[HSE06//r²SCAN+rVV10] Cl adsorbed on clean diamond C(100)-2×1 with unbuckled dimers, 15.8 atoms/nm², reaction HCl(g) → Cl(surface) + 1/2 H2(g), 1.01 nm² cell (remark: r2SCAN+rVV10 missed its lab check on metals; a rebuilt layer, which a real surface needn't reach; r2SCAN+rVV10's magnetism here may be an artefact): mean ΔE_rxn from zero up to this coverage = 0.23 eV